- Sr2CaMgCu4Sb4 (C2/m): r2SCAN shortest Mg–neighbor distance in the first coordination shell 3.031 Å, first-shell Mg bond distance (max.) 3.222 Å
- Sr<sub>2</sub>MgGa<sub>2</sub>As<sub>4</sub> (C2/m, #12): r2SCAN shortest Mg–neighbor distance in the first coordination shell 2.767 Å, first-shell Mg bond distance (max.) 3.309 Å